* BaAu5 [P6/mmm]: PBEsol resistivity at 300 K 22.6 μΩ cm
* Cu3Au-type NaPb3: PBEsol density of states within about 0.2 eV of the Fermi level 0.505 states/eV per atom, shear modulus (Hill average) 13.35 GPa, Young's modulus (Hill average) 35.91 GPa, elastic constant C11 50.69 GPa, elastic constant C12 32.72 GPa, elastic constant C44 17.40 GPa
* HfWSi [P3m1]: PBEsol resistivity times mean free path, ρλ (mean over directions) 18.47 10⁻¹⁶ Ω m², resistivity times mean free path, ρλ (in the basal plane) 15.05 10⁻¹⁶ Ω m², resistivity times mean free path, ρλ (along c) 33.86 10⁻¹⁶ Ω m², Poisson's ratio (Hill average) 0.396, longitudinal speed of sound in a polycrystal 4.154 km/s, transverse speed of sound in a polycrystal 1.722 km/s
* NaNCO [R3m]: HSEsol calculated smallest direct gap 6.074 eV
* AlB2-type YB2, under uniaxial strain of +2% in the [11-20] direction: r2SCAN lowest optical phonon at the zone centre (negative if imaginary) 350.2 cm⁻¹, electron-phonon coupling constant λ 0.424, electrons' mean free path at 300 K 9.246 nm
* rock-salt SrSe [Fm-3m], -2.4% biaxial strain in the (001) plane: HSE06 calculated smallest direct gap 3.541 eV [experiment: unstrained SrSe (NaCl structure, Fm-3m): smallest direct gap = 4.47 eV (2 K, at X)]
* PbTe [P-6m2]: PBEsol bulk modulus 39 GPa [experiment: PbTe (cubic, Fm-3m): bulk modulus = 41 GPa (293 K, polycrystal average from single-crystal data)]
* Zr2Mo2CN [I-4m2]: MACE-MPA-0 (machine-learned potential) (remark: without LO-TO splitting) highest zone-center phonon 593 cm-1